Simulation summary

Within HSE06 hybrid DFT, a pair made of a C dopant on an O site and a Ga dopant on a Zr site in monoclinic ZrO2 [P21/c] (charge +2, spin 1/2, on the O site with 3 Zr at a mean 2.09 Å, about C1 symmetry, nucleus: Zr with 7 O at 2.05 to 2.28 Å, 3.11 Å from the atom with the most spin) (remark: the isotropic part is numerically unsure by about 3 MHz; the isotropic part lacks core polarization) is found to have an isotropic ⁹¹Zr hyperfine coupling a of -10.9 MHz.